Computed values

According to optB88-vdW//r2SCAN+rVV10, WF6 adsorbed on a full inhibitor layer of bis(dimethylamino)dimethylsilane (bound by SiMe2(NMe2)2 + H* → SiC4H12N* + C2H7N; 2.1 per nm²), less one molecule per cell, on amorphous SiO2 with 4.1 OH/nm² (1.45 nm² periodic slab model) (remark: not checked against measurements; one patch of a glass that a learned potential made; the reference layer relaxed to a lower form; the slab has a lower form) has an adsorption energy for molecular (undissociated) adsorption, negative if favorable of -0.58 eV.
At the B2GP-PLYP-D3(BJ)//ωB97X-D3(BJ) level, the gas-phase dissociative ionization e⁻ + GeCl3(OtBu) → GeCl3 + OtBu⁺ (rearranged) + 2 e⁻ (remark: not checked against measurements) shows a thermochemical reaction threshold ΔE(0 K) of 9.63 eV.
At the HSE06 (partly with r2SCAN force constants) + T-matrix level, Bi on Si's site in diamond cubic Si in Fd-3m (charge +1) (remark: not checked against measurements; from a small supercell, whose images affect the defect strongly) shows a resonant frequency of phonon–defect scattering of 2.1 THz.
According to a collision-limit estimate on PBE0-D3(BJ), the gas-phase reaction [Y(NHtBu)3]2 → 2 Y(NHtBu)3 (remark: not checked against measurements) has an upper limit of log10 k∞ (k∞ in s⁻¹) at 200 °C of -8.3, an upper limit of log10 k∞ (k∞ in s⁻¹) at 300 °C of -3.4 and an upper limit of log10 k∞ (k∞ in s⁻¹) at 400 °C of 0.1.
According to r²SCAN, an O atom (neighbours Ga at 1.82 Å (which has 4 O), Zn at 1.90 Å (4 O), In at 2.15 Å (5 O); 2.56 Å from the defect) at interstitial H (charge 0; as H on metal; nearest metals Zn at 1.8 Å, In at 2.7 Å, In at 3.0 Å, Zn at 3.4 Å and Zn at 3.5 Å) in low-density amorphous InGaZnO4 (5.24 g/cm³) (remark: a learned potential made the glass; this form is never the stable one in HSE06) has a s-orbital spin population in the atom's PAW sphere of 0.005 electrons and a p-projected spin density integrated over the atomic PAW sphere of 0.084 electrons.
According to GGA-PBEsol, interstitial tungsten in 4H-SiC in P6_3mc (4H phase, charge q = 0) (remark: from a small supercell, whose images affect the defect strongly; the force constants are rough) has a force constant k of the W–C stretch (3 nearest C atoms) of 15.1 eV/Å², a force constant k of the W–Si stretch (3 nearest Si atoms) of 18.0 eV/Å², a W–C stretching force constant for the 4th to 6th nearest C atoms of 6.3 eV/Å² and a W–Si stretching force constant for the 4th to 6th nearest Si atoms of 5.7 eV/Å².
At the r2SCAN with HSE06 band edges level, arsenic incorporated on the fluorine sublattice in rutile MgF2 in P4_2/mnm (remark: the host's gap may be too narrow) shows an E(+/0) - E_VBM of 5.29 eV, an E_CBM - E(+/0) of 4.18 eV, an E(0/-) - E_VBM of 6.87 eV, an E_CBM - E(0/-) of 2.60 eV, an E(-/2-) - E_VBM of 7.73 eV and an E_CBM - E(-/2-) of 1.74 eV.
At the HSE level, interstitial phosphorus in tetragonal PbTiO3 (remark: a lower state may be missing; an unsure finite-size correction; the host's gap is unsure; this method missed its lab check) shows an E(5+/3+) - E_VBM of 1.35 eV and an E_CBM - E(5+/3+) of 1.80 eV.